Calculations on Ti3SnS8 in P-3m1 with optB88-vdW yield an atomic volume of 20.5 Å³/atom.